First-principles data

formula & system & method & remark & result \\
\hline
tungsten (110) surface with an ordered (2×1) oxygen adlayer in three-fold hollows at half-monolayer coverage & reaction [C4H9S]* + MoCl5 → Cl* + [C4H9S]MoCl4* at a full inhibitor layer of butanethiol (bound by BuSH → C4H9S* + ½ H2; 5.3 per nm²), less one molecule per cell,, 1.70 nm² cell, gas at 10 Pa & transition-state theory on r2SCAN+rVV10 & not checked against measurements; each molecule is taken to wait as the bound ion; from a constrained structure, not a true saddle; the adsorbed precursor is ionized, so this holds only at about one per cell; the product can fall back, so it assumes a further step that takes 1 s; the reference layer relaxed to a lower form; the top may be a constrained point on the way into the layer; with estimated vibrations & log10 of the net rate per site in s⁻¹ at 250 °C, ignoring competing reactions -1.2; log10 of the net rate per site in s⁻¹ at 400 °C, ignoring competing reactions -1.4; log10 of the net rate per site in s⁻¹ at 550 °C, ignoring competing reactions -3.3 \\
non-crystalline HfO$_2$ with an areal fluorine density of 6.7 atoms nm⁻² & reaction Ru(dmbd)(CO)3 → Ru(dmbd)(CO)2* + CO (Ru(dmbd)(CO)3 = tricarbonyl(2,3-dimethylbutadiene)ruthenium), 1.19 nm² cell, gas at 10 Pa & transition-state theory on HSE06-D3(BJ)//r2SCAN+rVV10 & r2SCAN+rVV10 missed its lab check on sticking probabilities; one patch of a glass that a learned potential made; the slab has a lower form & log10 of the net rate per site in s⁻¹ at 150 °C, ignoring competing reactions -4.2; log10 of the net rate per site in s⁻¹ at 250 °C, ignoring competing reactions -3.7; log10 of the net rate per site in s⁻¹ at 350 °C, ignoring competing reactions -3.4; log10 of the net rate per site in s⁻¹ at 450 °C, ignoring competing reactions -3.1 \\
bare Cu(100) & reaction [C6H6N]* + MoCl5 → Cl* + [C6H6N]MoCl4* at a full inhibitor layer of aniline (bound by aniline → C6H6N* + ½ H2; 3.9 per nm²), 1.01 nm² cell, gas at 10 Pa & transition-state theory on r2SCAN+rVV10 & not checked against measurements; from a constrained structure, not a true saddle; the adsorbed precursor is ionized, so this holds only at about one per cell; the top may be a constrained point on the way into the layer; with estimated vibrations & log10 of the net rate per site in s⁻¹ at 250 °C, ignoring competing reactions -0.7; log10 of the net rate per site in s⁻¹ at 400 °C, ignoring competing reactions -0.6; log10 of the net rate per site in s⁻¹ at 550 °C, ignoring competing reactions -0.8 \\
pristine (100) surface of TiN & reaction Ru(tmm)(CO)3 → Ru(tmm)(CO)2* + CO* (Ru(tmm)(CO)3 = tricarbonyl(trimethylenemethane)ruthenium) at a full inhibitor layer of benzoic acid (bound by PhCOOH → C7H5O2* + ½ H2; 5.6 per nm²), 1.78 nm² cell, gas at 10 Pa & transition-state theory on r2SCAN+rVV10 & not checked against measurements; a surface atom is drawn up, over an unknown barrier; from a constrained structure, not a true saddle; the final products' energy is unknown; with estimated vibrations & log10 of the net rate per site in s⁻¹ at 150 °C, ignoring competing reactions -79.2; log10 of the net rate per site in s⁻¹ at 250 °C, ignoring competing reactions -64.5; log10 of the net rate per site in s⁻¹ at 350 °C, ignoring competing reactions -54.5 \\
clean (0001) surface of ruthenium & reaction Rh(acac)3 → Rh(acac)2* + acac* (Rh(acac)3 = tris(acetylacetonato)rhodium) at a full inhibitor layer of aniline (bound by aniline → C6H6N* + ½ H2; 1.9 per nm²), 1.57 nm² cell, gas at 10 Pa & transition-state theory on optB88-vdW//r2SCAN+rVV10 & not checked against measurements; with estimated vibrations & log10 of the net rate per site in s⁻¹ at 150 °C, ignoring competing reactions -17.4; log10 of the net rate per site in s⁻¹ at 250 °C, ignoring competing reactions -15.3; log10 of the net rate per site in s⁻¹ at 350 °C, ignoring competing reactions -15.1 \\
amorphous SiO$_2$ film surface with an areal OH density of 4.1/nm² & reaction O-[C10H23Si]* + HfCl4 → O-HfCl3* + [C10H23Si]Cl at a full inhibitor layer of (dimethylamino)dimethyl(octyl)silane (bound by SiMe2(nOct)(NMe2) + H* → SiC10H23* + C2H7N; 2.8 per nm²), 1.45 nm² cell, gas at 10 Pa & transition-state theory on rev-vdW-DF2//r2SCAN+rVV10 & not checked against measurements; an unconfirmed saddle; one patch of a glass that a learned potential made; the slab has a lower form; with estimated vibrations & log10 of the net rate per site in s⁻¹ at 150 °C, ignoring competing reactions -23.1; log10 of the net rate per site in s⁻¹ at 250 °C, ignoring competing reactions -18.9; log10 of the net rate per site in s⁻¹ at 350 °C, ignoring competing reactions -16.0 \\